We ran vdW-DF-cx on rhombohedral BiSb3Se2Te4 (space group R3m) and found that its calculated gap between filled and empty levels is 0.099 eV.
We ran PBE0 on an Ag dopant on a Li site (site 5 of 6) in triclinic ordered K0.5Na0.5Li3PbO4 (space group P1) (sublattice concentration 1/12) and found that its calculated gap between filled and empty levels is 2.936 eV.